DFT results

With HSEsol+SOC, we obtain for cubic RhPSe in No. 198 (remark: without LO-TO splitting) an ω_max(Γ) of 418 cm-1. With PBEsol+DMFT, we obtain for o-MAX TiMo2AlC2 a computed bandgap energy of 0.0 eV. Calculations on NaBaSF in P4/nmm (+1.2% uniaxial strain along [001]) with r2SCAN meta-GGA yield a total (electronic + ionic) dielectric constant of 11. With HSE06 hybrid DFT, we obtain for orthorhombic Cd2HgZnSe3S in No. 25 (-2.4% biaxial strain in the (001) plane) an atomic volume of 26 Å³/atom. With SevenNet-0 (machine-learned potential), we obtain for tetragonal LaIrAl3 in No. 107 (remark: doubtful: it relaxed to a cell whose proportions differ from the given one's by over 8%) a heat of formation of -0.8 eV/atom. With r2SCAN meta-GGA, we obtain for tetragonal Y2SbTe in No. 123 a density of states N(E) averaged over approximately EF ± 0.2 eV of 0.372 states/eV per atom, a mean Fermi speed of 7.340 10⁵ m/s, a direction-averaged Drude plasma frequency of 4.396 eV, an ab-plane unscreened plasma frequency of 4.387 eV, a free-carrier plasma energy in the c direction of 4.415 eV and an orientation-averaged ρλ product of 19.97 10⁻¹⁶ Ω m². With PET-OMat-S (machine-learned potential), we obtain for Ti3Pt4 in I4/mmm a lowest optical-branch frequency at the BZ center (negative for an imaginary mode) of 59.86 cm-1. With DFT-LDA, we obtain for hexagonal scandium disilicide in No. 191 a computed bandgap energy of 0.0 eV. Calculations on corundum iridium(III) oxide with MACE-MPA-0 (machine-learned potential) yield a lowest optical-branch frequency at the BZ center (negative for an imaginary mode) of 108.0 cm-1. With BLYP, we obtain for trigonal Mg2SeTe in No. 156 (at 1.5 GPa) a computed bandgap energy of 1.9 eV. Calculations on Sc4GaN5 in I4/m (on the lattice of Sc4InN5) with HISS+SOC yield a computed bandgap energy of 2.2 eV. With r2SCAN meta-GGA, we obtain for MoCu3 in Pmmn (on the lattice of MoNi3) a lowest optical-branch frequency at the BZ center (negative for an imaginary mode) of 110.1 cm-1. Calculations on monoclinic P2SSe2 in No. 12 with PET-OMAD-S+D3(BJ) (machine-learned potential) (remark: doubtful: it relaxed to a cell whose proportions differ from the given one's by over 8%) yield a compression modulus of 43 GPa. Calculations on cubic V3PtN in No. 221 with HSE12s yield an atomic volume of 12 Å³/atom. Calculations on Ba6ZrSe8 in Fm-3m with DFT (PBEsol) yield a CBM effective mass of 0.56 m_0. Calculations on CaMg3Se4 in Pm-3m with DFT-LDA yield a CBM effective mass of 0.27 m_0. Calculations on tetragonal Cs2CdZrO4 in No. 82 with r2SCAN meta-GGA yield a D_calc of 5.075 g/cm^3, a mean NN distance of 2.272 angstrom, an a of 6.354 angstrom, a c-axis length of 8.645 angstrom and an average distance between Cs and its 4 nearest neighbours of 3.073 angstrom. Calculations on hexagonal Li2Cu2SeTe in No. 187 with HSE06 hybrid DFT yield a heat of formation of -0.7 eV/atom. With DFT (PBEsol), we obtain for tetragonal PbGeO4 in No. 113 (remark: without LO-TO splitting) an ω_max(Γ) of 720 cm-1. With optB88-vdW, we obtain for hexagonal V4AlC2P in No. 187 a density of states N(E) averaged over approximately EF ± 0.2 eV of 0.504 states/eV per atom. Calculations on alpha-germanium monosulfide with rVV10 yield a heat of formation of -0.4 eV/atom. In the lab, it shows a formation enthalpy of -69 kJ/mol (orthorhombic). Calculations on BaP in P-6m2 with r2SCAN meta-GGA (remark: without LO-TO splitting) yield an ω_max(Γ) of 332 cm-1. With HSE06+D3(BJ), we obtain for trigonal HfPt3S8 in No. 164 (-3% biaxial strain in the (0001) plane) (remark: without LO-TO splitting) an ω_max(Γ) of 378 cm-1. Calculations on tetragonal InGa2Bi3 in No. 119 with r2SCAN meta-GGA yield a D_calc of 7.136 g/cm^3, a mean NN distance of 2.789 angstrom, an a of 4.582 angstrom, a c-axis length of 19.53 angstrom and a mean bond length between the Bi site and its 4 nearest neighbours of 2.812 angstrom.